First-principles data

r2SCAN+rVV10 predicts that a full inhibitor layer of butanoic acid (bound by nPrCOOH → C4H7O* + O* + ½ H2) on bare W(110) (1.48 nm² cell, 4.0 molecules per nm²) (remark: the first product reacted further) has an average C-W bond length to the surface of 2.29 angstrom, an average O-W bond length to the surface of 2.17 angstrom, a mean net Bader charge of the largest adsorbed fragment per molecule of -1.16 e and a change in surface dipole moment per simulation cell from the uninhibited surface (positive when its positive end faces outward) of 0.85 e Å.